First-principles data

When the (110) surface of MnZnS2 (space group P4/mmm) (4.9 Å film) is calculated with PET-OMat-S (machine-learned potential), the E_surf is 0.19 J/m². When the (11-20) surface of CdZn4Se5 (space group R3m) (8.2 Å film) is calculated with rev-vdW-DF2 (remark: doubtful: it includes the strain energy of another functional's geometry), the E_surf is 0.42 J/m².